Simulation summary

formula  symmetry  system  theory  remark  minimum Ni–Ni nearest-neighbor distance [angstrom]  closest Ni···Si contact [angstrom]  minimum Si–Si nearest-neighbor distance [angstrom]
NiSi  Pnma  atomic site-swapping disorder, long-range order parameter 0.75, where 1 is ordered and 0 random  DFT-PBEsol  the lattice partly rebuilt itself on relaxing; a cell changed shape, which a film might not allow; not fully relaxed  2.33  2.14  2.32